First-principles data

* Cl-covered Si(001)-2×1, with one C atom just under the site, reaction H2(g) + Cl* → H* + HCl(g) (exchange with a surface group; the two bonds swap partners) at a surface Si atom, 2.36 nm² slab cell: ωB97M-V//r2SCAN+rVV10 (remark: not checked against measurements) ΔE‡ (from the adsorbed state) 2.04 eV, E_TS relative to separated reactants 2.00 eV, reverse barrier from the adsorbed products 1.45 eV
* Pd (111) surface, no adsorbates, etch step CHF3(g) → CHF2 (on 1 Pd) + F (on 3 Pd) (CHF3 breaking its C-F bond), lateral cell area of 1.05 nm²: RPBE//r2SCAN+rVV10 (remark: not checked against measurements; its electronic state is in doubt) barrier height measured from the adsorbed state 2.37 eV, transition state energy with respect to the separated reactants 2.60 eV, activation energy of the reverse reaction 1.30 eV, overall barrier (largest rise from any state to a later one) 2.60 eV